Calculated properties

BiSb3Te6, sheet
functional: PBE+D3(BJ)
ionization energy: 4.2 eV

Zn2AsBr (space group R3m, No. 160), (11-20) surface, slab thickness = 4.0 Å
functional: WC
ionization energy: 5.7 eV

NaCaLaI6 (space group P312), (11-20) surface, 7.9 Å film
functional: DFT (PBE)
ionization energy: 6.3 eV

AgNaO (space group I4/mmm, No. 139), (110) surface, slab thickness = 6.6 Å
functional: PBE+D3
ionization energy: 3.8 eV

ZrSn3S8 (space group C2/m), sheet, 2 layers
functional: PBE0@PBE
ionization energy: 7.6 eV

Mo2SeSTe2, atomically thin sheet
functional: DFT (LDA)
remark: doubtful
ionization energy: 5.9 eV

boron nitride (BN) (space group Fmm2, No. 42), atomically thin sheet, 2-layer stack
functional: DFT (LDA)
ionization energy: 6.0 eV

antifluorite sodium telluride, (111) surface, slab thickness = 8.2 Å
functional: PBE0@PBE
ionization energy: 5.1 eV

WSSe (space group P3m1, No. 156), atomically thin sheet, 2-layer stack
functional: DFT (PBEsol)
remark: doubtful
ionization energy: 5.7 eV

Al5P2As3 (space group R3m), (11-20) surface, 7.9 Å film
functional: DFT (r2SCAN)
ionization energy: 5.8 eV

phenacite-type germanium nitride, (0001) surface, slab thickness = 6.2 Å
functional: DFT (LDA)
ionization energy: 6.5 eV

BiSbSTe2 (space group R3m, No. 160), atomically thin sheet, 2-layer stack
functional: r²SCAN+rVV10
remark: doubtful
ionization energy: 5.3 eV

aluminum sulfide (Al2S3) (space group R-3c, No. 167), (10-11) surface, slab thickness = 7.5 Å
functional: DFT (PBE)
ionization energy: 6.8 eV

SnSi2Ge3 (space group Imm2, No. 44), (010) surface, d_slab = 18.2 Å, hydrogen termination
functional: DFT (LDA)
ionization energy: 4.0 eV

Zn3MgO4 (space group P3m1, No. 156), (11-20) surface, slab thickness = 4.9 Å
functional: r²SCAN+rVV10
ionization energy: 5.9 eV

HgCdSe2 (space group P3m1, No. 156), (11-20) surface, slab thickness = 6.6 Å
functional: PBE+D3(BJ)
ionization energy: 5.7 eV